Simulation summary

Formula & Method & Surface formation energy [J m-2] \\
\hline
B82-Zr2Al(10-13) surface & DFT (r2SCAN) & 1.94 \\